Computed values

- Heusler TiCo2Al [Fm-3m, No. 225]: WC magnetic moment 0.24 μ_B/atom [experiment: saturation moment per atom = 0.175 μB (L2_1)]